DFT results

## Si0.5Ge0.5(100)-(2×1):F (one F per dimer atom), etch step (*Si)GeF3 + HF(g) → *SiH + GeF4(g) (HF breaking the last Ge-Si back bond; once the site has reacted with 2 F2), at the Ge that starts bonded to F at 1.70, F at 1.76, F at 1.76, F at 2.27 and Si at 2.37 Å, whose 2.37 Å bond breaks, 1.22 nm² cell
r2SCAN+rVV10 results
remark: may include the relief of strain in an etched pit; one random arrangement of the alloy; other bonds change too
ZPE(separated products) − ZPE(separated reactants): 0.00 eV

## amorphous GeSe, reaction Ge-Ge + H2 → Ge-H + H-Ge of one molecule with one Ge-Ge bond, at one 2.52 Å bond picked as typical, with the attacked Ge bonded to 4 Ge, and the leaving Ge to 2 Se and 2 Ge at angles of 85°, 114° and 120° to the bond
r2SCAN+rVV10 results
remark: a learned potential made the glass; other bonds change too
ZPE correction to ΔE_rxn (relative to the separated gas molecule and glass): 0.13 eV

## bare Si(100), with buckled dimers (p(2×2)), reaction SiH3(NiPr2) → SiH3* + NiPr2* (dissociative adsorption), 1.18 nm² cell
r2SCAN+rVV10 results
remark: the path was followed in a higher electronic state
zero-point energy correction to ΔE_rxn (separated reactants → product): -0.01 eV

## bare (-111)-oriented monoclinic ZrO2 surface, etch step F2(g) → F (on 1 O and 1 Zr) + F (on 1 Zr), with the surface's Zr-O parted (F2 breaking its F-F bond), 1.33 nm² surface cell
r2SCAN+rVV10 results
change in zero-point energy from the separated reactants to the product: 0.04 eV

## Ge(111), with one H on each top Ge atom, etch step (*Ge)SiBr3 + H(g) → *Ge• + SiHBr3(g) (H• breaking the last Si-Ge back bond, from the Si side), 1.25 nm² cell
r2SCAN+rVV10 results
ΔE_ZPE for the reaction, from isolated reactants to isolated products: 0.21 eV

## HfO2 in non-crystalline form, reaction Hf-O + H2S → Hf-SH + H-O of one molecule with one Hf-O bond, a single typical 2.48 Å bond between the attacked Hf (bound to 7 O) and the leaving O (bound to 3 Hf, angles to the bond 96° and 138°)
r2SCAN+rVV10 results
remark: a learned potential made the glass; other bonds change too; the molecule falls apart with no barrier; the attacked bond doesn't fully break; includes a lasting rearrangement of the glass
ZPE correction to ΔE_rxn (relative to the separated gas molecule and glass): 0.21 eV

## hydrogenated amorphous silicon, with 10% H (modelled as H12Si108), reaction Si-Si + HCl → Si-Cl + H-Si of one molecule with one Si-Si bond, at one 2.29 Å bond picked for a low transition state, with the attacked Si bonded to 4 Si, and the leaving Si to 4 Si at angles of 62°, 111° and 138° to the bond
r2SCAN+rVV10 results
remark: a learned potential made the glass; other bonds change too; some cells of the glass have a lower form; the attacked bond doesn't fully break
ZPE correction to ΔE_rxn (relative to the separated gas molecule and glass): 0.05 eV

## amorphous Si3N4 functionalized with NH2 (4.3/nm²) and NH (4.3/nm²), etch step (*N)Si(OH)3 + H2O(g) → *NH + Si(OH)4(g) (H2O breaking the last Si-N back bond, with a neighbouring group of the surface as the proton's relay; once the site has reacted with 2 H2O), reaction site: Si, initial bonds to O: 1.62, 1.64 and 1.64 Å, to N: 1.75 Å, bond broken: 1.75 Å, cell area: 1.16 nm²
r2SCAN+rVV10 results
remark: its edge-sharing tetrahedra may be unusually reactive; one patch of a glass that a learned potential made; one site of one small amorphous model; the surface is metastable, as it has a lower form
ZPE(separated products) − ZPE(separated reactants): 0.01 eV